Computed values

According to r2SCAN meta-GGA, Nb migration by the vacancy mechanism in Mo2C in Pbcn (on Mo's site, paired with a vacancy of Mo, axes a < c < b) has a Bader charge of Nb (at the transition state) of 1.33 e, a magnetic moment of Nb (at the transition state) of 0 μB, a relaxation volume (at the transition state) of -0.5 Å³ and a shortest Nb-C distance (at the transition state) of 2.12 Å.
According to optB88-vdW on rev-vdW-DF2 geometries, an ordered monolayer of the phosphonic acid C2H7O3P (R-PO(OH)2 → RPO3H* + ½ H2, R = ethyl) on clean NiAl(110) surface (remark: not checked against measurements; a small difference, which magnifies errors) has a reaction energy per added molecule (on going from 3.46 to 4.33 per nm², negative if favourable) of -2.9 eV.
According to harmonic transition-state theory on r2SCAN+rVV10//rev-vdW-DF2, the reaction Ir(cod)(Cp)* → Ir(Cp)* + cod* on Ir(211) precovered with 7.7 NH per nm² (1.82 nm² cell, cod: 1,5-cyclooctadiene) (remark: the same calculation in rev-vdW-DF2 missed its lab check on clean surfaces' barriers; an adsorbate's ring lies on the surface, and has nearly left its metal; DFT didn't follow the whole path; may be too fast, as any rise to the separated fragments isn't counted) has a log10 of the forward rate constant in s⁻¹ (200 °C) of -15.5, a log10 of the forward rate constant in s⁻¹ (300 °C) of -10.0 and a log10 of the forward rate constant in s⁻¹ (400 °C) of -6.2.
According to optB88-vdW on rev-vdW-DF2 geometries, an ordered monolayer of the carboxylic acid C12H24O2 (R-COOH → RCOO* + ½ H2, R = undecyl) on Ag(111) (clean surface) (4.63 molecules per nm², 1 per cell) (remark: this kind of calculation missed its lab check; such changes were mostly too negative; noisy by about 0.05 eV) has a change in work function on coating of -0.51 eV.
At the r2SCAN meta-GGA level, Re on Al's site in Al8SbAs7 in F-43m (an ordered alloy, on the 16e site with 3 As + 1 Sb neighbours at a mean 2.49 Å) shows a Bader charge of the Re atom (defect charge +2) of 0.44 e and a Bader charge of the Re atom (defect charge 0) of 0.30 e.
According to r2SCAN meta-GGA, an O atom (bonded to 3 Ga; 2.46 Å from the defect) at interstitial H (charge -1; as H on metal; nearest metals Ga at 1.5 Å, Ga at 2.4 Å, Ga at 3.1 Å, Ga at 3.2 Å and Ga at 3.3 Å) in amorphous Ga2O3 (remark: not checked against measurements; a learned potential made the glass; usually not the lowest form at this charge; without the cell's charged background, about 0.2 eV higher per unit of positive charge; with the core hole its sign may differ) has an initial-state O 1s binding-energy shift (relative to its element's mean in the defect-free film) of 0.51 eV and an initial-state O 1s binding-energy shift (relative to the same atom without the defect) of -0.14 eV.
At the DFT (PBEsol) level, perovskite-phase CaTiO$_3$ with Na occupying 1 of the Ca sites and F occupying 1 of the O sites in 8 formula units (lowest arrangement found, stress-free, space group Pm, pseudocubic axes a ≤ b ≤ c) (remark: not checked against measurements; the perovskite cell's tilts and polarity may come from its cation order; the cell is polar, so this may be a frozen ferroelectric's response; includes local shifts around the defects) shows an ionic polarization from formal charges of 14.1 μC/cm².
According to transition-state theory with Eckart tunneling on ωB97M-V//ωB97X-D3(BJ), the gas-phase oxidative addition Rh(EtCp) + CH4 → RhH(EtCp)(CH3) (remark: this method missed its lab check on rates; needs a change of spin, so may be far slower; may be far slower at low pressure; a path in another spin may be far faster) has a log10 of the rate constant in cm³ molecule⁻¹ s⁻¹ (100 °C, singlet path, high-pressure limit) of -15.0, a log10 of the rate constant in cm³ molecule⁻¹ s⁻¹ (200 °C, singlet path, high-pressure limit) of -14.7, a log10 of the rate constant in cm³ molecule⁻¹ s⁻¹ (300 °C, singlet path, high-pressure limit) of -14.5 and a log10 of the rate constant in cm³ molecule⁻¹ s⁻¹ (400 °C, singlet path, high-pressure limit) of -14.3.